First-principles data

1. molybdenum disilicide (MoSi2) in I4/mmm, no. 139, migration of the Mn interstitial: optB86b-vdW on r2SCAN geometries (remark: not checked against measurements; may not be converged with the cell's size; a lower path may be missing) solution energy at the highest saddle point, relative to bulk Mn 6.29 eV
2. tantalum (Ta) in Im-3m, no. 229, migration of the Rh interstitial: RPBE on r2SCAN geometries (remark: not checked against measurements) solution energy at the highest saddle point, relative to bulk Rh 2.72 eV